[DFT-r2SCAN] amorphous ternary oxide containing gallium and zinc in a mole ratio of 1 to 1, O atom (bonded to 1 Ga and 2 Zn; 3.14 Å from the defect) at interstitial H (charge +1; as a hydroxyl; nearest metals Zn at 2.4 Å, Zn at 2.4 Å, Zn at 2.6 Å, Ga at 2.7 Å and Zn at 2.7 Å) (remark: not checked against measurements; a learned potential made the glass; includes a lasting rearrangement of the glass; without the cell's charged background, about 0.2 eV higher per unit of positive charge; with the core hole its sign may differ): initial-state O 1s binding-energy shift (relative to its element's mean in the defect-free film) = -0.61 eV, initial-state O 1s binding-energy shift (relative to the same atom without the defect) = 0.03 eV
[DFT-r2SCAN] amorphous ternary oxide containing indium and gallium in a mole ratio of 1 to 1, O atom (bonded to 3 Ga; 3.72 Å from the defect) at an O vacancy with one H 3.7 Å away (charge -1; as H on metal; the missing O was bonded to 1 In and 2 Ga; the metals nearest to the vacant site are In at 1.5 Å, In at 2.0 Å, In at 2.4 Å, In at 3.3 Å and Ga at 3.3 Å) (remark: not checked against measurements; a learned potential made the glass; it may ionize in a larger cell; metals trap two of the electrons, and in HSE06 such forms are almost never as stable as charge +1; without the cell's charged background, about 0.2 eV higher per unit of positive charge; with the core hole its sign may differ): initial-state O 1s binding-energy shift (relative to its element's mean in the defect-free film) = 0.13 eV, initial-state O 1s binding-energy shift (relative to the same atom without the defect) = 0.02 eV